DFT results

r²SCAN + SOC run on orthorhombic CsPS₄Sn [Pnma] finished: n_i(900 K) = 7e+14 cm^-3
r²SCAN + SOC run on triclinic HgO₃V [P1̄] finished: n_i(900 K) = 1.2e+15 cm^-3
r²SCAN + SOC run on rhombohedral CuK₅Sb₂ [R3̄m] (remark: The undoped crystal's own electrons and holes change the coefficient by 10 μV/K or more up to 10¹⁸ per cm³ at 900 K, and the second set's often at heavier doping and lower temperature too. Those values hang on the gap, and on giving electrons and holes the same relaxation time. r2SCAN usually makes a gap too narrow. HSE06 gives these bands a gap of 1.34 eV) finished: n_i(600 K) = 3.2e+14 cm^-3
HSE06 + SOC run on hexagonal tungsten diselenide [P6̄m2] finished: n_i(600 K) = 9.4e+13 cm^-3
r²SCAN + SOC run on CuAl3As2Se2 [P-4m2] (remark: The undoped crystal's own electrons and holes change the coefficient by 10 μV/K or more up to 10¹⁸ per cm³ at 900 K, and the second set's often at heavier doping and lower temperature too. Those values hang on the gap, and on giving electrons and holes the same relaxation time. r2SCAN usually makes a gap too narrow. HSE06 gives these bands a gap of 1.97 eV) finished: n_i(600 K) = 2.5e+14 cm^-3
HSE06 + SOC run on orthorhombic bismuth selenoiodide [Pnma] finished: n_i(600 K) = 3.8e+14 cm^-3
HSE06 + SOC run on orthorhombic AlBa₃P₃ [Cmce] finished: n_i(600 K) = 3.2e+14 cm^-3
HSE06 + SOC run on Tl6TeO12 [R-3] (remark: The holes are so heavy that they may hop rather than move in bands, which the calculation assumes) finished: n_i(900 K) = 8.7e+17 cm^-3
HSE06 + SOC run on orthorhombic AsCaPSrZn [Cmc2₁] finished: n_i(600 K) = 4.1e+13 cm^-3
r²SCAN + SOC run on trigonal CdTe₅Zn₄ [P3m1] finished: n_i(600 K) = 9.1e+13 cm^-3
HSE06 + SOC run on orthorhombic AuBaLaSSe₂ [Cmcm] finished: n_i(900 K) = 1.9e+14 cm^-3